Calculated properties

| Formula | Symmetry | Functional | Remark | Electron effective mass m* [mₑ] |
|---|---|---|---|---|
| BaHBrCl | Pm | r²SCAN+D4 | doubtful | 0.61 |